First-principles data

We ran r2SCAN+rVV10 on RuMo8S15 (space group Cm) and found that its net magnetic moment is 0.0 μB per atom.

When orthorhombic CaBiN (space group Pccm) is calculated with r2SCAN+rVV10, the net magnetic moment is 0.0 μB per atom.

We ran HSEsol on orthorhombic PdSc24Te11S24 (space group Pmmm) and found that its net magnetic moment is 0.0 μB per atom.

When orthorhombic LiCaP (space group Pnma) is calculated with r2SCAN meta-GGA, the net magnetic moment is 0.0 μB per atom.